Simulation summary

Within r2SCAN+U, CuPdO2 (I41/amd) is found to have a density ρ of 7.18 g cm⁻³ and a signed distance to the hull of all other phases (positive above) of 37 meV per atom.

Within r2SCAN+U, FeCrMoO6 (P21/c) is found to have a density ρ of 5.24 g cm⁻³ and a signed distance to the hull of all other phases (positive above) of 38 meV per atom.

Within DFT (r2SCAN), TiO₂ (titanium(IV) oxide) (I4̄2d, tetragonal) is found to have a density ρ of 2.81 g cm⁻³, a signed distance to the hull of all other phases (positive above) of 151 meV per atom and a cohesive energy (E_coh) of 6.63 eV per atom. In the lab, TiO2 (phase not stated) shows a cohesive energy of 6.45 eV per atom (heats of formation). In the lab, TiO2 (tetragonal) shows a density of 4.25 g/cm³ (theoretical (fully dense)).

Within DFT (r2SCAN), BaCa₂FeLaMnNb₂O₁₂ (Cc, monoclinic) is found to have a density ρ of 5.50 g cm⁻³ and a cohesive energy (E_coh) of 6.20 eV per atom.

Within r2SCAN+rVV10, InMg₄PSe₄ (Pmn2₁, orthorhombic) is found to have a density ρ of 3.58 g cm⁻³, a signed distance to the hull of all other phases (positive above) of 25 meV per atom and a cohesive energy (E_coh) of 3.65 eV per atom.

ZrO(CO3) (Pbca) was studied in r2SCAN+rVV10, where its density ρ equals 4.37 g cm⁻³, its signed distance to the hull of all other phases (positive above) equals 2 meV per atom and its cohesive energy (E_coh) equals 6.77 eV per atom.

AlLa₃PdS₇ (P6₃, hexagonal) was studied in DFT (r2SCAN), where its density ρ equals 4.71 g cm⁻³, its signed distance to the hull of all other phases (positive above) equals 33 meV per atom and its cohesive energy (E_coh) equals 5.25 eV per atom.

AgScSn (P4/nmm, tetragonal) (no spin) was studied in DFT (r2SCAN), where its density ρ equals 6.96 g cm⁻³, its cohesive energy (E_coh) equals 3.86 eV per atom and its N(EF) equals 0.261 per eV per atom.